Simulation summary

B1 potassium bromide, at 3 GPa by PBE+D3 -> effective mass of electrons 0.36 m_e; vs observed: KBr (rock salt, Fm-3m) at ambient pressure: electron mass = 0.71 m_e (polaron mass)